DFT results

At the HSE06 + transition-state theory with a kT/h prefactor level, regular O atom near the a-SiO2/a-InGaZnO4 interface (4.3 Å into the amorphous InGaZnO4 from interface 2, total charge +1, reaction: O-H → H on another O, sought towards the channel's middle) (remark: one path at one site in one model; the products have a lower arrangement; not checked against measurements) shows a log10(k_rev/s⁻¹) with zero-point energy correction at 125 °C of 8.2 and a log10(k_rev/s⁻¹) with zero-point energy correction at 400 °C of 10.4.
According to HISS + transition-state theory with a kT/h prefactor, O vacancy in the vicinity of the a-In2O3/a-HfO2 interface (0.3 Å into the amorphous In2O3 from interface 2, total charge +1, reaction: H in the O vacancy → the vacancy + H on a nearby anion) (remark: one path at one site in one model; the products have a lower arrangement; not checked against measurements) has a log10(k_rev/s⁻¹) with zero-point energy correction at 125 °C of 3.6 and a log10(k_rev/s⁻¹) with zero-point energy correction at 400 °C of 7.6.